Calculations on the (N_{O} + S_{O}) complex in wurtzite OZn (charge 0, spin 1/2, about Cs symmetry, nucleus: Zn with 2 O at 1.95 Å, 1 N at 1.98 Å and 1 S at 2.26 Å, 1.98 Å from the atom with the most spin) with PBEsol on HSE06 geometries yield a quadrupole coupling eQVzz/h of ⁶⁷Zn of 21.2 MHz and a net spin on the atom (in its Voronoi cell) of 0.043 electrons.